Simulation summary

HSE06 (partly with r2SCAN force constants) + T-matrix and Boltzmann transport predicts that Co at the Ga position in ZB GaAs (charge -1, 3 unpaired electrons, no free-carrier scattering, 1e20 defects/cm³) (remark: the same calculation in r2SCAN missed its lab check on dopants that give free carriers; the defect's scattering is probably a little low; leaves out scattering by the defect's spin or reorientation; the change in the bonds probably reaches beyond the atoms calculated) has a mean inverse phonon lifetime at 0.5 THz from defect-induced force-constant changes alone of 0.011 ns⁻¹, a mean inverse phonon lifetime at 1 THz from defect-induced force-constant changes alone of 0.21 ns⁻¹, a mean inverse phonon lifetime at 1.5 THz from defect-induced force-constant changes alone of 1.4 ns⁻¹, a mean inverse phonon lifetime at 2 THz from defect-induced force-constant changes alone of 7.3 ns⁻¹, a mean inverse phonon lifetime at 3 THz from defect-induced force-constant changes alone of 5.3 ns⁻¹ and a mean inverse phonon lifetime at 4 THz from defect-induced force-constant changes alone of 2.7 ns⁻¹. PBEsol (partly with r2SCAN force constants) + T-matrix and Boltzmann transport gives Ca at the Zn position in wurtzite ZnO (neutral, 1e20 defects/cm³) (remark: the same calculation in r2SCAN missed its lab check) a mean inverse phonon lifetime at 1.5 THz from defect-induced force-constant changes alone of 5.0 ns⁻¹, a mean inverse phonon lifetime at 2 THz from defect-induced force-constant changes alone of 33 ns⁻¹, a mean inverse phonon lifetime at 3 THz from defect-induced force-constant changes alone of 27 ns⁻¹ and a mean inverse phonon lifetime at 4 THz from defect-induced force-constant changes alone of 10 ns⁻¹. r2SCAN + T-matrix and Boltzmann transport gives B on In's site in bixbyite In2O3 (Ia-3) (C2-symmetric In site, neutral, B relaxed off the site, like an interstitial beside a vacancy, 1e20 defects/cm³) (remark: this method missed its lab check) a mean inverse phonon lifetime at 0.5 THz from defect-induced force-constant changes alone of 0.18 ns⁻¹, a mean inverse phonon lifetime at 1 THz from defect-induced force-constant changes alone of 3.5 ns⁻¹, a mean inverse phonon lifetime at 1.5 THz from defect-induced force-constant changes alone of 33 ns⁻¹, a mean inverse phonon lifetime at 2 THz from defect-induced force-constant changes alone of 110 ns⁻¹, a mean inverse phonon lifetime at 3 THz from defect-induced force-constant changes alone of 130 ns⁻¹ and a mean inverse phonon lifetime at 4 THz from defect-induced force-constant changes alone of 130 ns⁻¹. HSE06 (partly with r2SCAN force constants) + T-matrix and Boltzmann transport gives La at a substitutional site in diamond (C) (charge -1, no free-carrier scattering, 1e20 defects/cm³) (remark: the same calculation in r2SCAN missed its lab check on dopants that give free carriers; from a small supercell, whose images affect the defect strongly) a mean inverse phonon lifetime at 4 THz from defect-induced force-constant changes alone of 2.0 ns⁻¹, a mean inverse phonon lifetime at 6 THz from defect-induced force-constant changes alone of 14 ns⁻¹, a mean inverse phonon lifetime at 8 THz from defect-induced force-constant changes alone of 79 ns⁻¹, a mean inverse phonon lifetime at 12 THz from defect-induced force-constant changes alone of 380 ns⁻¹, a mean inverse phonon lifetime at 16 THz from defect-induced force-constant changes alone of 170 ns⁻¹ and a mean inverse phonon lifetime at 24 THz from defect-induced force-constant changes alone of 140 ns⁻¹. PBEsol (partly with r2SCAN force constants) + T-matrix and Boltzmann transport predicts that Ge at the In position in w-InN (charge +1, no free-carrier scattering, 1e20 defects/cm³) (remark: the same calculation in r2SCAN missed its lab check on dopants that give free carriers; the defect's scattering is probably a little low; the host's gap nearly or wholly closes in this functional) has a mean inverse phonon lifetime at 0.5 THz from defect-induced force-constant changes alone of 0.0090 ns⁻¹, a mean inverse phonon lifetime at 1 THz from defect-induced force-constant changes alone of 0.14 ns⁻¹, a mean inverse phonon lifetime at 1.5 THz from defect-induced force-constant changes alone of 0.75 ns⁻¹, a mean inverse phonon lifetime at 2 THz from defect-induced force-constant changes alone of 2.8 ns⁻¹, a mean inverse phonon lifetime at 3 THz from defect-induced force-constant changes alone of 24 ns⁻¹ and a mean inverse phonon lifetime at 4 THz from defect-induced force-constant changes alone of 32 ns⁻¹. r2SCAN + T-matrix and Boltzmann transport predicts that Si at the N position in wurtzite AlN (P6₃mc, #186) (charge -1, no free-carrier scattering, 1e20 defects/cm³) (remark: this method missed its lab check on dopants that give free carriers; the defect's scattering is probably a little low; the change in the bonds probably reaches beyond the atoms calculated) has a mean inverse phonon lifetime at 2 THz from defect-induced force-constant changes alone of 0.84 ns⁻¹, a mean inverse phonon lifetime at 3 THz from defect-induced force-constant changes alone of 5.5 ns⁻¹, a mean inverse phonon lifetime at 4 THz from defect-induced force-constant changes alone of 27 ns⁻¹, a mean inverse phonon lifetime at 6 THz from defect-induced force-constant changes alone of 210 ns⁻¹, a mean inverse phonon lifetime at 8 THz from defect-induced force-constant changes alone of 150 ns⁻¹ and a mean inverse phonon lifetime at 12 THz from defect-induced force-constant changes alone of 130 ns⁻¹. r2SCAN + T-matrix and Boltzmann transport gives Fe at the Ga position in α-Ga₂O₃ (neutral, 5 unpaired electrons, 1e20 defects/cm³) (remark: this method missed its lab check; leaves out scattering by the defect's spin or reorientation) a mean inverse phonon lifetime at 1.5 THz from defect-induced force-constant changes alone of 0.028 ns⁻¹, a mean inverse phonon lifetime at 2 THz from defect-induced force-constant changes alone of 0.10 ns⁻¹, a mean inverse phonon lifetime at 3 THz from defect-induced force-constant changes alone of 0.72 ns⁻¹, a mean inverse phonon lifetime at 4 THz from defect-induced force-constant changes alone of 4.0 ns⁻¹, a mean inverse phonon lifetime at 6 THz from defect-induced force-constant changes alone of 3.8 ns⁻¹ and a mean inverse phonon lifetime at 8 THz from defect-induced force-constant changes alone of 4.7 ns⁻¹. r2SCAN + T-matrix and Boltzmann transport gives Si at the Al position in α-Al₂O₃ (charge -1, no free-carrier scattering, 1e20 defects/cm³) (remark: this method missed its lab check on dopants that give free carriers; the defect's scattering is probably a little low) a mean inverse phonon lifetime at 2 THz from defect-induced force-constant changes alone of 1.4 ns⁻¹, a mean inverse phonon lifetime at 3 THz from defect-induced force-constant changes alone of 8.7 ns⁻¹, a mean inverse phonon lifetime at 4 THz from defect-induced force-constant changes alone of 45 ns⁻¹, a mean inverse phonon lifetime at 6 THz from defect-induced force-constant changes alone of 240 ns⁻¹, a mean inverse phonon lifetime at 8 THz from defect-induced force-constant changes alone of 190 ns⁻¹ and a mean inverse phonon lifetime at 12 THz from defect-induced force-constant changes alone of 190 ns⁻¹.